Computed values

B3LYP-D4/C-PCM with 12 explicit outer waters run on aqueous-phase [Ce(C₂H₄NO₂)₂(OH)(H₂O)₃], dodecahedral, doublet, ligand bound by 2 amine N and 2 carboxyl O; ligand, in any protonation state: glycinate finished: average distance from cerium to the coordinated carboxyl oxygen = 2.517 Å, average Ce–N(amino) bond distance = 2.689 Å, mean cerium–oxygen distance for coordinated OH⁻ = 2.365 Å, average Ce–Ow bond distance = 2.650 Å, nHB donated to outer-shell waters = 8, H-bond count with outer waters (solute as acceptor) = 8